Computed values

Task: estimate the SevenNet-l3i5 (machine-learned potential) result for BaO₆SrTiZr [Pmm2].
Answer: average volume per atom 14 Å³/atom